compound & system & functional & remark & log₁₀ of the net reaction rate per surface site (s⁻¹) at 150 °C, side reactions ignored & log₁₀ of the net reaction rate per surface site (s⁻¹) at 250 °C, side reactions ignored & log₁₀ of the net reaction rate per surface site (s⁻¹) at 350 °C, side reactions ignored \\
\hline
a-HfO$_2$ slab with 6.7 surface OH per nm² & reaction [C5H7O2]* + Hf(MeCp)2Me2 → Me* + [C5H7O2]Hf(MeCp)2Me* (Hf(MeCp)2Me2 = dimethylbis(methylcyclopentadienyl)hafnium) at a full inhibitor layer of acetylacetone (enol) (bound by Hacac + OH* → C5H7O2* + H2O; 3.3 per nm²), A = 1.19 nm², P = 10 Pa & transition-state theory on rev-vdW-DF2//r2SCAN+rVV10 & not checked against measurements; from a constrained structure, not a true saddle; one patch of a glass that a learned potential made; the final products' energy is unknown; with estimated vibrations & -32.1 & -26.6 & -22.8 \\